Calculated properties

Crystal	Case	Theory	Remark	Result
CH$_2$C(O)CHC(CH$_2$)O* dissociation to CH$_2$C(O)CHC(CH)O* + H* on O/Ru(0001) with 3.9 O atoms/nm²	surface cell area 1.02 nm²	optB88-vdW//rev-vdW-DF2	not checked against measurements	reaction energy at infinite separation of the adsorbed species 1.16 eV
bare molybdenum(110)	reaction [C5H13O2Si]* + Mo(NtBu)2(NMe2)2 → NMe2* + [C5H13O2Si]Mo(NtBu)2(NMe2)* (Mo(NtBu)2(NMe2)2 = bis(tert-butylimido)bis(dimethylamido)molybdenum) at a full inhibitor layer of trimethoxy(propyl)silane (bound by Si(nPr)(OMe)3 → SiC5H13O2* + CH2O* + ½ H2; 2.0 per nm²), 1.54 nm² supercell	optB88-vdW//r2SCAN+rVV10	not checked against measurements	reaction energy with the products still adsorbed, referenced to the separated reactants 1.18 eV
methylated amorphous SiO$_2$ with 2.8 Si-CH$_3$/nm² and 1.4 OH/nm² (model of SiOCH)	reaction O-H* + Ru(dmpd)2 → O-Ru(dmpd)* + Hdmpd (Ru(dmpd)2 = bis(2,4-dimethylpentadienyl)ruthenium) at a full inhibitor layer of acetic acid (bound by AcOH + OH* → C2H3O2* + H2O; 0.7 per nm²), 1.45 nm² supercell	r2SCAN+rVV10	not checked against measurements; one patch of a glass that a learned potential made; the slab may have a lower form	reaction energy with the products still adsorbed, referenced to the separated reactants 1.69 eV; reaction energy from the separated reactants to the separated products 1.62 eV
step in which adsorbed CH$_3$N(CH$_3$)CH$_2$C(CH$_3$)(O)O and adsorbed O react to give adsorbed CH$_3$N(CH$_2$)CH$_2$C(CH$_3$)(O)O and adsorbed OH on Cu(111)	-	r2SCAN+rVV10//rev-vdW-DF2	not checked against measurements	reaction energy at infinite separation of the adsorbed species 0.10 eV
reaction Ir(acac)3* → Ir(CH3C(O)CC(CH3)O)(acac)2* + H* on Ir(111) precovered with 15.5 Si per nm²	1.61 nm² cell, acac: acetylacetonate	r2SCAN+rVV10//rev-vdW-DF2	this method puts whole depositions too far uphill; an adsorbed state may be short-lived	reaction energy at infinite separation of the adsorbed species -3.04 eV